Computed values

[r2SCAN] Rh4Ni3 in Immm: ΔHf = 0.04 eV per atom
[r2SCAN] Ni4WP16 in C2/c: ΔHf = -0.31 eV per atom
[r2SCAN+rVV10] Pd3Rb2Se4 in Fddd: ΔHf = -0.81 eV per atom
[r2SCAN+rVV10] C15H18N2O2S in P-1: ΔHf = -0.17 eV per atom
[r2SCAN+U] TaPuO6 in C2/m: ΔHf = -2.52 eV per atom
[r2SCAN] Ti2CrAu in P4/mmm: ΔHf = -0.22 eV per atom
[r2SCAN] Rb2SiO3 in P2_1/c: ΔHf = -2.50 eV per atom; vs expt.: Rb2SiO3 (phase not stated): formation enthalpy -366.38 kcal/mol, or -2.648 eV/atom (298 K)
[r2SCAN] TaCaB4 in P6/mmm: ΔHf = -0.59 eV per atom
[r2SCAN+rVV10] NbCsSBr4 in C2: ΔHf = -1.36 eV per atom
[r2SCAN] Al3Cu2CoZr2Hf in Amm2: ΔHf = -0.50 eV per atom
[r2SCAN] GaNi6Se2 in I4mm: ΔHf = -0.27 eV per atom
[r2SCAN+U+rVV10] VAg2K3Cl9 in P-3m1: ΔHf = -1.48 eV per atom
[r2SCAN+rVV10] AuAgY2S4 in P-6m2: ΔHf = -1.48 eV per atom
[r2SCAN] Sn2Sc6Sb in P-62m: ΔHf = -0.69 eV per atom
[r2SCAN] Ca2Fe2C3 in C2/m: ΔHf = 0.00 eV per atom
[r2SCAN] AlRhFeTa in F-43m: ΔHf = -0.56 eV per atom
[r2SCAN] Cr3GeC2 in P6_3/mmc: ΔHf = -0.02 eV per atom
[r2SCAN+U] KNiTc2O8 in C2/m: ΔHf = -1.67 eV per atom
[r2SCAN] Ir4ZrCa in F-43m: ΔHf = -0.64 eV per atom
[r2SCAN] Ni8LaSi3 in C2/c: ΔHf = -0.53 eV per atom
[r2SCAN+U] V18Ag7O48 in P1: ΔHf = -2.05 eV per atom
[r2SCAN] In2CuRh4Sc in P4/mmm: ΔHf = -0.59 eV per atom
[r2SCAN] Au4PdMg3 in P4/mmm: ΔHf = -0.53 eV per atom
[r2SCAN] FeSn in Pmma: ΔHf = 0.15 eV per atom
[r2SCAN] CuCrMg14 in P-6m2: ΔHf = 0.05 eV per atom
[r2SCAN] Ga2CaSb2O7 in R32: ΔHf = -1.99 eV per atom
[r2SCAN] Ir6WNb in P-6m2: ΔHf = -0.53 eV per atom
[r2SCAN] PbOsP2O8 in C2/m: ΔHf = -1.89 eV per atom
[r2SCAN] Hf8C4N in R-3m: ΔHf = -0.98 eV per atom
[r2SCAN] Ti5ZnAl2 in I4/mmm: ΔHf = -0.27 eV per atom
[r2SCAN] Cu2SrSi in Pmmn: ΔHf = -0.31 eV per atom
[r2SCAN] Y5Mg2Ni2 in Cmce: ΔHf = -0.13 eV per atom